Computed values

r2SCAN predicts that monoclinic WIrO₄ in P2₁/c, no. 14 (remark: doubtful) has a N(E) within ~0.4 eV of EF of 0.460 states/eV per atom.

PBE gives Zn substituting for Al (3-fold site) in Ga2AlN2P in P3m1 (1 in 6) a N(E) within ~0.4 eV of EF of 0.061 states/eV per atom.

r2SCAN predicts that a neutral Au vacancy in NaLiAu2Ge2 in Imm2 (24-atom cell) has a N(E) within ~0.4 eV of EF of 0.262 states/eV per atom.

PBE predicts that O substituting for N (next to 3 Mo and 3 W) in WMo3N4 in P-6m2 (1 in 16) has a N(E) within ~0.4 eV of EF of 0.422 states/eV per atom.